We ran r²SCAN+rVV10 on Cr2TiO8 (space group C2/m, monoclinic) and found that its ΔHf is -2.17 eV/atom.

We ran r²SCAN on La3MgBi5 (space group P63/mcm, hexagonal) and found that its calculated VBM–CBM gap is 0.00 eV.

We ran GGA-PBEsol on HfCoGe2 (space group Pbam, orthorhombic) and found that its bulk modulus B is 167 GPa.

We ran r²SCAN on the (110) surface of Y2PdAl (space group P4/mmm) and found that its vacuum work function is 3.44 eV.

We ran r²SCAN+rVV10 on the (101) facet of Co3Ga2Ge2 (space group Immm, orthorhombic) and found that its vacuum work function is 4.87 eV.

We ran r²SCAN+rVV10 on Hg5Te4S (space group Imm2) and found that its rigidity modulus is 13 GPa and its Young modulus is 36 GPa.

When the (001) surface of Fe3GaB (space group C2/m) is calculated with r²SCAN, the H adsorption energy (r2SCAN) is -0.20 eV, the O adsorption energy (r2SCAN) is -0.43 eV and the E_ads(H) − E_ads(O) (r2SCAN) is 0.23 eV.

When the (301) surface of TiTa8 (space group I4/mmm) is calculated with r²SCAN, the γ_surf is 2.46 J/m2.

We ran r²SCAN+rVV10 on a neutral Hg monovacancy (V_Hg) in ordered Hg0.5Cd0.5Te (space group I-42d, tetragonal) (Hg-rich regime) and found that its ΔEf is 1.49 eV.

Experiment gives Ca2MnO4 (I4/mmm) an ordered moment of 2 μB (tetragonal, for Mn, 4.2 K). When Ca2MnO4 (space group I4/mmm, tetragonal) is calculated with r²SCAN, the maximum atomic magnetic moment μ_max is 2.36 μB, the μ0M is 0.00 T and the energy by which FM order is favored over the best competing order is -87 meV per magnetic atom.

When perovskite YGaO3 (space group Pnma, orthorhombic) is calculated with r²SCAN+rVV10, the bulk modulus B is 206 GPa.

We ran HSE on HgZn2S3 (space group Imm2) and found that its calculated VBM–CBM gap is 2.07 eV.

When the (110) facet of Ag2HgSiTe2Se2 (space group C2, monoclinic) is calculated with r²SCAN+rVV10, the γ_surf is 0.40 J/m2.

When the (10-12) facet of YSc2N3 (space group P-3m1, trigonal) is calculated with r²SCAN+rVV10, the γ_surf is 1.40 J/m2.

We ran r²SCAN+rVV10 on ordered PbZr0.2Ti0.8O3 (space group Cmm2, orthorhombic) and found that its volume is 13.1 Å3/atom.

We ran r²SCAN on TiCuSn (space group P63mc, hexagonal) and found that its crystal density is 7.59 g/cm^3, its E_hull (compound itself excluded from the hull) is 8 meV atom⁻¹, its cohesive energy Ec is 4.18 eV/atom and its density of states at the Fermi level is 0.39 per eV per atom.